crystal & symmetry & system & theory & result \\
\hline
Tl-Sn-Bi compound TlSnBi & #156 & - & PET-OMAD-S (machine-learned potential) & formation energy from the elements 0.02 eV per atom \\
C15 TaV2 & Fd-3m & - & r2SCAN & formation energy from the elements -0.12 eV per atom \\
CdHgSeS & #160 & 1/1 superlattice & SCAN+rVV10 & formation energy from the elements -0.32 eV per atom \\
Pd3Cu2Sb & Cmmm & - & HSE06 & formation energy from the elements -0.40 eV per atom \\
scandium indium oxide (ScInO$_3$) & #161 & - & r2SCAN & average electron effective mass 0.40 m₀ \\
calcium magnesium hydride (Ca$_2$MgH$_6$) & #164 & - & DD-RSH-CAM & calculated E$_g$ 3.43 eV \\
Mg-Cd-Y-Al compound MgCdY$_6$Al$_4$ & #123 & 2/2 superlattice & r2SCAN+SOC & V/N 24.5 Å^3/atom \\
BaSrCaIn$_2$Sb$_4$ & #11 & 2/2 superlattice & PBEsol & formation energy from the elements -0.70 eV per atom \\